We ran r2SCAN+rVV10 on tetrakis(dimethylamido)hafnium adsorbed on a full inhibitor layer of pentanenitrile (bound by BuCN → C5H8N* + ½ H2; 2.5 per nm²) on bare Ru(0001) (1.57 nm² cell) (remark: not checked against measurements) and found that its molecular adsorption energy (negative if bound) is -0.87 eV. When Mo(CO)6 adsorbed on a full inhibitor layer of benzenethiol (bound by PhSH → C6H5S* + ½ H2; 2.0 per nm²), less one molecule per cell, on clean tungsten (110) surface (1.48 nm² surface unit cell) is calculated with r2SCAN+rVV10 (remark: not checked against measurements; the adsorbed molecule has taken so much charge that it has all but reacted), the molecular adsorption energy (negative if bound) is -5.50 eV. We ran rev-vdW-DF2//r2SCAN+rVV10 on tetraisopropoxohafnium adsorbed on clean cobalt (0001) surface (1.47 nm² surface unit cell) (remark: this method missed its lab check on desorption) and found that its molecular adsorption energy (negative if bound) is -1.96 eV. We ran optB88-vdW//r2SCAN+rVV10 on H2 adsorbed on a full inhibitor layer of trimethoxy(propyl)silane (bound by Si(nPr)(OMe)3 + H* → SiC5H13O2* + CH4O; 1.8 per nm²) on TiN(111) covered by a complete O layer continuing the N sublattice, with H on one third of the O atoms (1.62 nm² surface unit cell) (remark: r2SCAN+rVV10 missed its lab check on layers' densities and losses) and found that its molecular adsorption energy (negative if bound) is -0.15 eV. When tetrakis(dimethylamido)hafnium adsorbed on a full inhibitor layer of (dimethylamino)trimethylsilane (bound by SiMe3(NMe2) → SiC4H12N* + CH3*; 1.1 per nm²) on bare WC(0001), W termination (0.88 nm² surface unit cell) is calculated with rev-vdW-DF2//r2SCAN+rVV10 (remark: not checked against measurements), the molecular adsorption energy (negative if bound) is -0.88 eV. We ran optB88-vdW//r2SCAN+rVV10 on tris(tert-butoxy)(hydroxy)silane adsorbed on a full inhibitor layer of butanethiol (bound by BuSH → C4H9S* + ½ H2; 5.9 per nm²), less one molecule per cell, on bare Mo(110) (1.54 nm² cell) (remark: not checked against measurements) and found that its molecular adsorption energy (negative if bound) is -1.04 eV. When H2O adsorbed on a full inhibitor layer of isopropanol (bound by iPrOH + OH* → C3H7O* + H2O; 5.0 per nm²) on amorphous HfO2 with 6.7 OH per nm² (1.19 nm² cell) is calculated with rev-vdW-DF2//r2SCAN+rVV10 (remark: r2SCAN+rVV10 missed its lab check on layers' densities and losses; one patch of a glass that a learned potential made), the molecular adsorption energy (negative if bound) is -0.75 eV. When H2O adsorbed on a full inhibitor layer of butanoic acid (bound by nPrCOOH + OH* → C4H7O2* + H2O; 3.4 per nm²) on amorphous SiO<sub>2</sub> with 4.1 OH/nm² (1.45 nm² surface unit cell) is calculated with HSE06-D3(BJ)//r2SCAN+rVV10 (remark: r2SCAN+rVV10 missed its lab check on layers' densities and losses; one patch of a glass that a learned potential made; the slab has a lower form), the molecular adsorption energy (negative if bound) is -0.45 eV.